DFT results

- Si3N4, lattice N atom given an initial recoil energy, β-Si3N4 structure, PKA off the threefold axes with 3 Si neighbors, 182-atom supercell, 0 K, recoil direction [0.21 -0.78 0.57 1], 27° from the direction to a bonded neighbor, impact parameter 0.8 Å with the Si atom 1.5 Å ahead, single trajectory, PKA energy 24.8 eV: PBEsol on r2SCAN geometries (remark: not checked against measurements) highest potential energy of any trajectory frame, referenced to the ideal crystal 17.68 eV
- Si (Fd-3m), lattice Si atom given an initial recoil energy, PKA coordinated by 4 Si, 144-atom supercell, 0 K, recoil direction [-1 -0.32 -0.49], 54° from the direction to a bonded neighbor, impact parameter 0.6 Å with the Si atom 4.5 Å ahead, single trajectory, PKA energy 15.7 eV: r2SCAN molecular dynamics E_pot(t = 38.01 fs) − E_pot(perfect crystal) 10.77 eV, E_pot(t = 56.5 fs) − E_pot(perfect crystal) 10.98 eV, E_pot(t = 83.99 fs) − E_pot(perfect crystal) 13.76 eV
- HfO2, recoiling O atom, monoclinic baddeleyite structure, axes a < b < c, β = 99°, bonded to 4 Hf, 192-atom cell at 0 K, kicked about 3° off [010], 48° from pointing at a bonded neighbour, on a line that passes 0.4 Å from the O atom 2.7 Å ahead, one trajectory after a recoil of 24.8 eV: PBEsol on r2SCAN geometries (remark: not checked against measurements; may be off, as a trajectory didn't conserve energy well) highest potential energy of any trajectory frame, referenced to the ideal crystal 17.32 eV
- Al2O3, lattice Al atom given an initial recoil energy, corundum structure, PKA coordinated by 6 O, 190-atom supercell, T = 0 K, recoil direction about 3° from [11-20] and 29° from the direction to a bonded neighbor, impact parameter 0.2 Å with the Al atom 4.8 Å ahead, single trajectory at a PKA energy of 42.8 eV: PBEsol on r2SCAN geometries (remark: not checked against measurements) highest potential energy of any trajectory frame, referenced to the ideal crystal 26.70 eV
- SiC (P6_3mc), lattice Si atom given an initial recoil energy, 4H stacking, struck atom on one of the non-equivalent sites with 4 C first neighbours, 0 K cell of 192 atoms, knock-on direction [1 -0.01 -0.99 -0.23], tilted 4° from the vector to a bonded neighbour, C atom 1.9 Å ahead along the recoil line and 0.1 Å off it, individual trajectory with 20.6 eV initial kinetic energy: RPBE on r2SCAN geometries (remark: not checked against measurements) highest potential energy of any trajectory frame, referenced to the ideal crystal 16.24 eV
- ordered Si0.5Ge0.5 (F-43m), lattice Ge atom given an initial recoil energy, 24.8 eV PKA bonded to 4 Si, 144-atom supercell, 0 K, recoil along [0.75 0.4 1], 54° from the direction to a bonded neighbor, impact parameter 1.3 Å relative to the Ge atom 3.7 Å ahead, single trajectory: r2SCAN molecular dynamics E_pot(t = 5.48 fs) − E_pot(perfect crystal) 0.93 eV, E_pot(t = 8.32 fs) − E_pot(perfect crystal) 1.80 eV, E_pot(t = 12.69 fs) − E_pot(perfect crystal) 3.04 eV, E_pot(t = 18.74 fs) − E_pot(perfect crystal) 4.19 eV, E_pot(t = 26.64 fs) − E_pot(perfect crystal) 6.33 eV, E_pot(t = 39.08 fs) − E_pot(perfect crystal) 10.97 eV
- GaAs (F-43m), lattice As atom given an initial recoil energy, 24.8 eV PKA bonded to 4 Ga, 144-atom supercell, 0 K, recoil along [-0.08 -1 -0.75], 33° from the direction to a bonded neighbor, impact parameter 0.6 Å relative to the As atom 4.0 Å ahead, single trajectory: HSE06 on r2SCAN geometries (remark: not checked against measurements) highest potential energy of any trajectory frame, referenced to the ideal crystal 19.71 eV
- C (Fd-3m), lattice C atom given an initial recoil energy, single 32.6 eV recoil event, 4 C nearest neighbours, 184-atom supercell at 0 K, initial velocity ~3° from [100] and 52° from the vector to one of those neighbours, aimed to miss the C atom 3.5 Å ahead by 0.2 Å: PBEsol on r2SCAN geometries (remark: not checked against measurements) highest potential energy of any trajectory frame, referenced to the ideal crystal 28.10 eV